[HSE06] Cu₉In₂Ge [I4/mmm], 67% unlike-species pairs, I4/mmm ordering: calculated electronic band gap = 0.00 eV